Calculated properties

Calculations on LaYRhAl4Si2 [I4mm] with r²SCAN yield a net moment of 0.00 μB/atom. With r²SCAN, we obtain for Al2SiO5 [Cc] a net moment of 0.00 μB/atom. Calculations on SrAgNbO4 [Cccm] with r²SCAN yield a net moment of 0.00 μB/atom. With r²SCAN, we obtain for Sr2TeO5 [Pna2_1] a net moment of 0.00 μB/atom. Calculations on K2LiCr3H12 [Pmna] with r²SCAN yield a net moment of 0.00 μB/atom. Calculations on TlAgHg2Te4 [I-42m] with r2SCAN+rVV10 yield a net moment of 0.00 μB/atom. With r²SCAN, we obtain for ordered U2Co2Ga0.5Al0.5 [P4/m] a net moment of 0.62 μB/atom. With r²SCAN, we obtain for LaF3 (lanthanum fluoride) [P-3m1] a net moment of 0.00 μB/atom.